Simulation summary

## Pb2ZrTiO6 [Amm2]
PBE0 results
calculated VBM–CBM gap: 4.03 eV

## normal spinel Mg2TiO4 [Fd-3m], Cl substituting for O, 3.12% Cl
DFT-r2SCAN results
M$_{tot}$ per cell: 1 μB
highest spin magnetic moment among all atomic sites: 0.405 μB

## InGaAsBi [R3m], (11$\bar{2}$0) surface plane, 13.2 Å thick film
DFT-PBE results
remark: doubtful: it includes the strain energy of another functional's geometry
E$_{surf}$: 0.38 J/m2

## ThSi [P6$_{3}$/mmc]
r2SCAN+SOC results
DOS within ~0.4 eV of E$_{F}$: 0.432 states/eV per atom